TiNi3 [R-3m]
functional: OFR2
near-Fermi-level density of states (DOS, window half-width ≈ 0.4 eV): 0.363 states/eV per atom

monoclinic C9H4IN3S2 [P21/c, no. 14]
functional: PBEsol0
calculated minimum direct energy gap: 3.233 eV